Computed values

SbSI (C2/m, #12) | rVV10 | calculated E_gap: 1.17 eV; vs observed: SbSI (phase not stated): band gap = 1.79 eV (indirect forbidden, powdered single crystals, diffuse reflectance)
Sr₂ZnPAs (Cmc2₁, #36) | HSEsol | calculated E_gap: 1.24 eV
AuAg₂ (C2/m, #12), -1.5% (001) biaxial strain | DFT-PBEsol | atomic volume: 16.6 Å³/atom
Mg₂Sc₂MoWO₈ (C2/m, #12), +0.75% uniaxial strain parallel to [010] | DFT-r2SCAN (remark: not the ground state; without LO-TO splitting) | top zone-centre optical mode: 656 cm^-1
LaScCu₂O₂Te₂ (P4mm, #99) | DFT-PBEsol | atomic volume: 18.1 Å³/atom
La₂Zn₂Al₄SiGe (Amm2, #38) | DFT-PBEsol | bulk modulus: 85 GPa
CdSnO₃ (Cmcm, #63) | HISS | m_e*: 0.24 m_e
La2SnSe4 (C2/m) | DFT-PBEsol | lowest optical phonon frequency at Γ (imaginary shown as negative): 37.71 cm^-1